DFT results

Compound & Space group & Theory & Result \\
\hline
orthorhombic Cd2(SeO3)F2 & Pnma, no. 62 & r2SCAN meta-GGA & hole effective mass along [100] 2.8 m₀; hole effective mass along [010] 5.1 m₀; hole effective mass along c 18 m₀ \\
monoclinic Ba2InIrO6 & C2/m, no. 12 & HSE06 hybrid DFT & density of states effective mass of holes 6.3 m₀; hole effective density of states (Nv) at 300 K 4e+20 cm^-3 \\
monoclinic La2NiPN & P21/m, no. 11 & r2SCAN meta-GGA & plasma energy 1.11 eV; vF,rms 1.92 ×10⁵ m/s; ρλ 80.3 ×10⁻¹⁶ Ω m²; minimum plasma frequency 0.88 eV; maximum Drude plasma frequency 1.40 eV; product of resistivity and electron mean free path along the most favourable axis 57.1 ×10⁻¹⁶ Ω m² \\
cubic CeCu6O8Cl & Fm-3m, no. 225 & r2SCAN meta-GGA & V/N 12.4 Å3/atom \\
orthorhombic CuNbO3 & Pnma, no. 62 & r²SCAN shifted to the HSE06 gap & n (E ∥ a, λ = 589 nm) 2.91; nb(589 nm) 3.64; refractive index nc at 589 nm 3.44 \\
orthorhombic Y4Pt3Si & Pmm2, no. 25 & r2SCAN meta-GGA & Y 4d PDOS per atom integrated over occupied states 2.0; mean energy of the filled yttrium 4d states measured from the Fermi level -2.57 eV; Pt 5d PDOS per atom integrated over occupied states 9.0; mean energy of the filled platinum 5d states measured from the Fermi level -3.54 eV; Si 3p PDOS per atom integrated over occupied states 3.2; mean energy of the filled silicon 3p states measured from the Fermi level -2.38 eV \\
orthorhombic Sc3Zn2Ga3 & Cmcm, no. 63 & r2SCAN meta-GGA & net spin moment 0.10 μ_B/atom \\
orthorhombic Sc2CoSi & Amm2, no. 38 & r2SCAN meta-GGA & mean net atomic charge of Sc from Bader analysis 1.48 e; mean net atomic charge of Co from Bader analysis -1.44 e; mean net atomic charge of Si from Bader analysis -1.52 e \\